Calculations on LiZr5 (P4/mmm) with DFT (PBEsol) yield a lowest optical phonon frequency at Γ (imaginary shown as negative) of 56.90 cm^-1, an e-ph resistivity at 300 K (I ∥ ab) of 62.71 uOhm cm, a c-axis resistivity due to electron-phonon scattering at 300 K of 141.0 uOhm cm, an electron-phonon mass enhancement parameter λ of 1.393 and an electronic MFP λe (T = 300 K) of 1.890 nm.